{"formula": "Cd3PCl3", "sg": "Pm", "xc": "PBEsol", "remark": "doubtful", "average ε_∞": 4.398, "orientationally averaged refractive index in the long-wavelength limit": 2.097}
{"formula": "AlIn3YN5", "sg": "R3m", "xc": "r²SCAN+D3(BJ)-ATM", "remark": "doubtful", "average ε_∞": 7.029, "orientationally averaged refractive index in the long-wavelength limit": 2.651}